Calculated properties

Q: What does r²SCAN+rVV10 give for LiBaSb [P63/mmc] (at 300 K)?
A: The intragrain lattice thermal conductivity along a for a grain size of 100 nm is 2.9 W m-1 K-1, the κL along b in a single 100 nm grain is 2.9 W m-1 K-1 and the lattice thermal conductivity along the c axis within a single 100 nm grain is 2.6 W m-1 K-1.

Q: What does r²SCAN give for fergusonite YNbO4 [C2/c]?
A: The most intense Raman peak is 811 cm^-1, the % of total integrated Raman intensity in the dominant peak is 28, the scattering efficiency of the strongest Raman line is 360 ×10⁻⁹ per cm per sr, the Raman efficiency summed over all modes is 1300 ×10⁻⁹ per cm per sr and the mean optical dielectric constant is 4.47.

Q: What does r²SCAN give for CuMo3S4 [P-1]?
A: The volume per atom is 17.1 Å³ per atom.

Task: estimate the r²SCAN+U and HSE06 result for CaY3Ti4O12 [P1].
Answer: frequency of the strongest IR mode 343 cm^-1, IIR of the strongest band 2244 km/mol, summed IR intensity ΣI_IR 23082 km/mol and maximum polar LO phonon wavenumber 722 cm^-1